Computed values

According to BEEF-vdW, SrNiSi (P4/nmm) has a density of states within about 0.4 eV of the Fermi energy of 0.714 states/eV per atom.
At the PBEsol level, orthorhombic YPd (Cmcm, no. 63) shows an electron-phonon resistivity at 300 K of 14.6 uOhm cm.
According to PBEsol, monoclinic CuAgGe2N2O2 (Pm, no. 6) has an atomic volume of 13.9 Å3/atom.
According to PBEsol, tetragonal KRb3Sr4As4 (I4mm, no. 107) has a directional harmonic mean hole mass ⟨1/m_h*⟩⁻¹ of 0.776 m_0, a Voigt–Reuss–Hill shear modulus of 5.21 GPa, a Hill-averaged Young's modulus of 14.31 GPa, an elastic modulus C11 of 33.36 GPa, an elastic modulus C12 of 6.11 GPa and an elastic modulus C13 of 14.87 GPa.
At the HSE06 level, cubic MgScAuCu (F-43m, no. 216) (remark: without LO-TO splitting) shows a highest-frequency Γ mode without LO–TO splitting of 259 cm^-1.
According to PET-OMAD-S+D3(BJ) (machine-learned potential), rhombohedral Hg7S6Se (R3m, no. 160) has a heat of formation of -0.22 eV atom⁻¹.
At the PBEsol level, orthorhombic gallium monosulfide (GaS) (Pnnm, no. 58) ([100] axis strained by +2%, remaining dimensions unchanged) shows a strain energy of 0.558 meV atom⁻¹ and an applied uniaxial stress (σ > 0 for tension) of 0.412 GPa.
At the PBEsol level, trigonal PbGe5Si2 (P3m1, no. 156) shows an incompressibility of 63 GPa.